{"compound": "RuRhCoAl3", "space_group": "P3m1", "method": "r2SCAN meta-GGA", "formation energy [eV/atom]": -0.84}